Computed values

[PBE0-D3(BJ)/SMD//B3LYP-D4] aqueous cleavage of the Ge-Ge bond of GeH3-GeH3 (a cluster model of germanium) by acid hydrolysis with H3O⁺, 3 further explicit waters, etchant at 1 mol/L, direct path with no adduct (remark: this method missed its lab check; the change with temperature is unreliable; ωB97M-V's barriers for Ge and SiGe are far above those from measured etch rates): log10 of the Eyring rate per bond in s⁻¹ (80 °C, 1 mol/L of etchant) = -16.3, log10 of the Eyring rate per bond in s⁻¹ (160 °C, 1 mol/L of etchant) = -12.4